Computed values

At the DFT (LDA) level, Sb incorporated on the Mg sublattice (Sb_Mg) (site 1 of 2) in ordered Mg₀.₇₅Cd₀.₂₅O (Pmn2₁, orthorhombic) (1 in 12) (remark: doubtful: it includes the strain energy of another functional's geometry) shows a substitution energy E_sub of 5.2 eV. At the optB88-vdW level, a PdZrAs₂(100) slab (P4/nmm, tetragonal) (7.7 Å film) shows a computed band-gap energy of 0.0 eV.